Calculated properties

At the r2SCAN level, tetragonal Mn$_2$Ni$_2$PdCu (P4/mmm, no. 123) shows a net magnetic moment μ of 1.59 μB/atom. At the HSE06 level, orthorhombic Sc$_2$TaMn$_2$ (Cmmm, no. 65) (remark: doubtful: it relaxed to a cell whose proportions differ from the given one's by over 8%) shows a net magnetic moment μ of 1.20 μB/atom. At the PBEsol level, tetragonal nickel(III) phosphate (I4$_1$/a, no. 88) (at 6 GPa) shows a net magnetic moment μ of 0.47 μB/atom. At the HSE06 level, PdFeOTe (Pmmn) (spins up-down-up-down) shows a net magnetic moment μ of 0.00 μB/atom. According to optB88-vdW, hexagonal U$_3$RuRh$_2$Sn$_3$ (P$\bar{6}$, no. 174) (+1.5% biaxial strain in the (0001) plane) has a net magnetic moment μ of 0.62 μB/atom. At the MN15-L level, vacancy-ordered double perovskite potassium hexabromoosmate shows a net magnetic moment μ of 0.22 μB/atom. According to PBEsol, AuMn3N (P-4m2) (biaxially strained by -3% in the (110) plane) has a net magnetic moment μ of 0.00 μB/atom. At the LDA+U level, orthorhombic MnGeO$_2$ (Cmc2$_1$, no. 36) (-2% biaxial strain in the (010) plane) shows a net magnetic moment μ of 0.00 μB/atom. At the MS-PBEl level, Cs2RuCl5Br (I4mm) shows a net magnetic moment μ of 0.22 μB/atom. At the r2SCAN level, tetragonal SrEu$_4$Ag$_5$ (P4/mmm, no. 123) (on the lattice of SrCa4Ag5) shows a net magnetic moment μ of 2.94 μB/atom. According to LDA, tetragonal manganese(II) bromide (P4/nbm, no. 125) has a net magnetic moment μ of 0.00 μB/atom. At the r2SCAN+rVV10 level, calcite-type iron borate (-1% uniaxial strain along [0001]) shows a net magnetic moment μ of 0.00 μB/atom.